First-principles data

Q: What does r²SCAN+rVV10 give for layered hexagonal (held flat) AlN with Ca on 16.7% of the cation sites and Si on 16.7% of the cation sites (clamped to the wurtzite phase's (0001) plane at +2% biaxial strain, one quasi-random Al32Ca8Si8N48 cell)?
A: The ECN(N) is 3.3 and the mean bond length around N is 1.857 angstrom.